DFT results

NaLiSnF6 (space group P312), on the lattice of NaLiTiF6 by DFT-r2SCAN → avg. NN distance r_NN 1.997 Å, average Sn-site bond length (6 nearest neighbors) 1.970 Å
InGeTe (space group R-3m, No. 166), in the unit cell of InSnTe by r2SCAN+rVV10 → avg. NN distance r_NN 2.726 Å, average Ge-site bond length (4 nearest neighbors) 2.660 Å
Pt₆ZrSi₄ (space group P-6m2, No. 187), in the unit cell of ZrNi₆Si₄ by DFT-r2SCAN → avg. NN distance r_NN 2.267 Å, first-shell ⟨d⟩ at the Pt site 2.461 Å
WY₂N₄ (space group Fddd, No. 70), in the unit cell of La₂WN₄ by DFT-r2SCAN → avg. NN distance r_NN 2.060 Å, average Y-site bond length (6 nearest neighbors) 2.550 Å